- LiMnO5P (P-1): r²SCAN+U ω_max 1171 cm⁻¹, highest LO phonon frequency at Γ 1142 cm⁻¹, average phonon wavenumber 483 cm⁻¹, θ_D (from mean phonon frequency) 926 K, widest phononic band gap 143 cm⁻¹, phonon zero-point energy E_ZP 89.8 meV per atom
- Ba3Si4P6 (P21/m), temperature: 600 K: r2SCAN phonon thermal conductivity along the a axis 0.91 W/mK, lattice thermal conductivity κ_l in the b direction 0.58 W/mK, lattice thermal conductivity along [001] 0.55 W/mK
- trigonal SrGe2: r2SCAN energy below which phonons contribute half of the electrical resistivity at 77 K 11 meV
- Bi2PrO4Cl (P4/mmm), temperature: 300 K: r2SCAN size of cubic forces relative to harmonic forces in per cent for classical thermal motion 15, percent of heat-carrying phonon scattering due to four-phonon processes 13, coherence contribution to lattice thermal conductivity in percent 4
- B2SeS2 (I41md): r2SCAN elastic stiffness constant C11 208 GPa, elastic stiffness constant C12 20.3 GPa, elastic stiffness constant C13 27.0 GPa, elastic stiffness constant C33 138 GPa, elastic stiffness constant C44 69.2 GPa, elastic stiffness constant C66 45.7 GPa
- AlNiY3S7 (P63): r2SCAN hull distance 4 meV per atom, atomisation energy per atom 5.29 eV per atom, density ρ 3.92 g cm⁻³
- SnHgAg2Te3S (Cm), p-type carriers: HSE06 + SOC maximum S²σ/τ at 300 K for abs(S) ≥ 100 μV/K 4.1 ×10¹⁰ W/(m K² s), maximum S²σ/τ at 600 K for abs(S) ≥ 100 μV/K 32 ×10¹⁰ W/(m K² s)
- Y4Te2SeS4 (C2/m), p-type carriers: HSE06 + SOC Seebeck coefficient at 600 K and a carrier concentration of 1e+18 cm⁻³ 694 μV/K, Seebeck coefficient at 600 K and a carrier concentration of 1e+19 cm⁻³ 496 μV/K, Seebeck coefficient at 600 K and a carrier concentration of 1e+20 cm⁻³ 301 μV/K, Seebeck coefficient at 600 K and a carrier concentration of 1e+21 cm⁻³ 116 μV/K
- wollastonite (CaSiO3) (P-1), holes: r²SCAN + SOC (remark: The holes are so heavy that they may hop rather than move in bands, which the calculation assumes) Seebeck coefficient at 600 K and a carrier concentration of 1e+18 cm⁻³ 798 μV/K, Seebeck coefficient at 600 K and a carrier concentration of 1e+19 cm⁻³ 600 μV/K, Seebeck coefficient at 600 K and a carrier concentration of 1e+20 cm⁻³ 402 μV/K, Seebeck coefficient at 600 K and a carrier concentration of 1e+21 cm⁻³ 206 μV/K
- Mg2CaN2 (P-3m1), p-type carriers: HSE06 + SOC Seebeck coefficient at 300 K and a carrier concentration of 1e+18 cm⁻³ 547 μV/K, Seebeck coefficient at 300 K and a carrier concentration of 1e+19 cm⁻³ 353 μV/K, Seebeck coefficient at 300 K and a carrier concentration of 1e+20 cm⁻³ 191 μV/K, Seebeck coefficient at 300 K and a carrier concentration of 1e+21 cm⁻³ 99 μV/K
- CuLaSe2 (P21/c), p-type carriers: HSE06 + SOC Seebeck coefficient at 600 K and a carrier concentration of 1e+18 cm⁻³ 506 μV/K, Seebeck coefficient at 600 K and a carrier concentration of 1e+19 cm⁻³ 312 μV/K, Seebeck coefficient at 600 K and a carrier concentration of 1e+20 cm⁻³ 150 μV/K, Seebeck coefficient at 600 K and a carrier concentration of 1e+21 cm⁻³ 70 μV/K
- X2-Er2SiO5 (C2/c), temperature: 600 K: r2SCAN κ_L 2.1 W/mK, isotope-pure lattice thermal conductivity (LTC) 2.1 W/mK, lattice thermal conductivity at a grain size of 100 nm 1.7 W/mK, lattice thermal diffusivity 0.72 mm²/s, constant-volume heat capacity 2.88 MJ/(m³ K), heat-capacity-weighted mean anharmonic linewidth relative to frequency (%) 3.9
- CsSnPS4 (Pnma): r²SCAN+rVV10 (remark: has imaginary modes; without LO-TO splitting) highest-frequency Γ mode without LO–TO splitting 586 cm⁻¹
- 6H-SiC (P63mc): r2SCAN centre of the most intense infrared absorption band 800 cm⁻¹, intensity of the strongest IR band 1694 km/mol, sum of infrared (IR) band intensities 2584 km/mol, highest polar LO phonon frequency 978 cm⁻¹ [expt.: SiC (3C, F-43m): zone-centre LO phonon = 972.7 cm⁻¹ (Raman scattering)]
- NbAgO3 (Cmcm), electrons in the conduction band: HSE06 + SOC Seebeck coefficient at 600 K and a carrier concentration of 1e+18 cm⁻³ -636 μV/K, Seebeck coefficient at 600 K and a carrier concentration of 1e+19 cm⁻³ -440 μV/K, Seebeck coefficient at 600 K and a carrier concentration of 1e+20 cm⁻³ -256 μV/K, Seebeck coefficient at 600 K and a carrier concentration of 1e+21 cm⁻³ -107 μV/K
- MoWTe2Se2 (P-6m2), temperature: 600 K: r²SCAN+rVV10 κ_L 11 W/mK, isotope-pure lattice thermal conductivity (LTC) 11 W/mK, lattice thermal conductivity at a grain size of 100 nm 6.9 W/mK, lattice thermal diffusivity 6.1 mm²/s, constant-volume heat capacity 1.77 MJ/(m³ K), heat-capacity-weighted mean anharmonic linewidth relative to frequency (%) 0.75